Calculated properties

Formula  Space group  Case  Theory  Remark  Result  experiment
cubic ZnLiSb  -  -  PBEsol  -  orientationally averaged effective hole mass (harmonic average) 0.109 m0; modulus of rigidity (Hill average) 29.04 GPa; E_VRH 72.37 GPa; C11 76.88 GPa; C12 32.79 GPa; C44 34.93 GPa  -
W3MoS8  Cm  sheet, 2 layers  PBE+D3(BJ)  doubtful  me* 1.06 m0  -
ZrO2  P4_2/nmc  -  LDA  doubtful: it includes the strain energy of another functional's geometry  ΔHf -3.88 eV atom⁻¹  ZrO2 (baddeleyite, P21/c): formation enthalpy -3.7916 eV/atom (298 K)
SnSSe  Imma  (110) face, film 10.6 angstroms in thickness  PBEsol  -  E_vac − E_CBM 5.31 eV  -
NbTaC2  R-3m  (11-20) face, film 9.5 angstroms in thickness  PBEsol  -  calculated energy gap 0.00 eV  -
open-framework Si (Si24)  -  neutral lattice vacancy (VSi) (site 2 of 3), 60-atom supercell  r2SCAN  doubtful  total spin moment per cell 0.220 μ_B; highest spin magnetic moment among all atomic sites 0.038 μ_B  -
ScN  I4/mmm  ε_biaxial = +1.6%, strain plane (001)  PBEsol  -  a-axis lattice constant 3.213 Å; cell length c 4.427 Å  -
TaMoS3Te  P3m1  neutral S vacancy (site 1 of 3), 24-atom cell, from the pure elements  SevenNet-0 (machine-learned potential)  doubtful: it includes the strain energy of another functional's geometry  defect formation energy 2.77 eV  -